{"compound": "Zn2SiGeSe6", "space_group": "R3", "system": "-0.75% uniaxial strain along [0001]", "method": "rVV10", "lowest optical phonon at the zone centre (negative if imaginary) [cm⁻¹]": 60.51}
{"compound": "CsBa2F5", "space_group": "I4/mmm", "method": "r2SCAN", "remark": "doubtful: two programs disagree under PBEsol", "hole mass (harmonic mean over directions) [m_e]": 3.944}
{"compound": "HfSi5C6", "space_group": "R3", "system": "under biaxial strain of +1.5% in the (0001) plane", "method": "r2SCAN", "lowest optical phonon at the zone centre (negative if imaginary) [cm⁻¹]": 126.0, "mean electronic relative permittivity": 7.930, "long-wavelength refractive index (mean over directions)": 2.816, "birefringence (extraordinary less ordinary index)": 0.070}
{"compound": "MgSc2GeO6", "space_group": "P-3m1", "method": "PBEsol", "volume [Å³/atom]": 11.8}
{"compound": "Ba2PI", "space_group": "P-3m1", "method": "PET-OMat-S (machine-learned potential)", "volume [Å³/atom]": 41.2}
{"compound": "HfRh4Zn2Al", "space_group": "P4/mmm", "method": "PET-MAD-S 1.6 (machine-learned potential)", "lowest optical phonon at the zone centre (negative if imaginary) [cm⁻¹]": 115.3}
{"compound": "Ag2CoSnS4", "space_group": "I-42m", "method": "PBEsol", "remark": "not the ground state", "lowest optical phonon at the zone centre (negative if imaginary) [cm⁻¹]": 51.05}
{"compound": "CdHg2S3", "space_group": "Cc", "method": "LDA", "remark": "doubtful: it includes the strain energy of another functional's geometry", "formation energy [eV/atom]": -0.53}
{"compound": "Ti3S3Se2Te", "space_group": "R3", "system": "uniaxially strained by +1.2% along [0001]", "method": "HSE06+D3(BJ)", "density of states within about 0.2 eV of the Fermi level [states/eV per atom]": 0.147, "energy relative to the unstrained cell [meV/atom]": 0.501, "uniaxial stress, positive in tension [GPa]": 0.660}
{"compound": "TiMo3S5Te3", "space_group": "P3m1", "method": "rVV10", "bulk modulus [GPa]": 48}
{"compound": "Ti5Te", "space_group": "C2/m", "system": "on the lattice of Zr5Te", "method": "r2SCAN+SOC", "density of states within about 0.2 eV of the Fermi level [states/eV per atom]": 1.351}
{"compound": "Li2CdI4", "space_group": "C2/m", "method": "GW (G0W0@r2SCAN)", "theoretical smallest direct gap [eV]": 4.128}
{"compound": "SrCaSn3O8", "space_group": "Cm", "method": "mBEEF", "volume [Å³/atom]": 14.6}
{"compound": "V3Ta2TiC6", "space_group": "P4mm", "method": "HSE12", "theoretical band gap [eV]": 0.00}
{"compound": "RuRh2Al3", "space_group": "P4/mmm", "method": "PET-OMat-S (machine-learned potential)", "formation energy [eV/atom]": -0.97}
{"compound": "CrFeB8", "space_group": "P2/m", "method": "PBEsol", "volume [Å³/atom]": 7.1}
{"compound": "ordered ZrTiGe0.5Si0.5", "space_group": "P4mm", "system": "under biaxial strain of +1% in the (001) plane", "method": "r2SCAN", "lattice constant a [Å]": 3.851, "lattice constant c [Å]": 7.338, "density [g/cm³]": 5.783, "mean distance to the nearest neighbour [Å]": 2.731, "shortest distance from Ti to its first shell of neighbours [Å]": 2.679, "longest distance from Ti to its first shell of neighbours [Å]": 2.724}
{"compound": "Zn6S2TeSe3", "space_group": "P1", "system": "uniaxially strained by -1.5% along [001]", "method": "DD-RSH-CAM", "theoretical band gap [eV]": 2.96}
{"compound": "MgPbCdCuTe4", "space_group": "P2/m", "method": "r2SCAN", "mean distance from the Cu site to its 6 nearest neighbours [Å]": 3.025}
{"compound": "B2Al4P5As", "space_group": "P3m1", "method": "AM05", "volume [Å³/atom]": 17.8}
{"compound": "TiNBr", "space_group": "R-3m", "system": "-1% uniaxial strain along [11-20]", "method": "vdW-DF-cx", "energy relative to the unstrained cell [meV/atom]": 0.740, "uniaxial stress, positive in tension [GPa]": -1.423}
{"compound": "MgGeS2", "space_group": "R-3m", "method": "r2SCAN-L", "remark": "doubtful", "electron effective mass [m_e]": 0.35}
{"compound": "Y4AsP2Se", "space_group": "P2/m", "system": "under biaxial strain of +1.5% in the (001) plane", "method": "PET-OMat-S (machine-learned potential)", "energy relative to the unstrained cell [meV/atom]": 4.576, "mean in-plane stress, positive in tension [GPa]": 2.049}
{"compound": "L12 Pt3Ni", "space_group": "Pm-3m", "method": "HSE06", "remark": "doubtful", "volume [Å³/atom]": 14.4}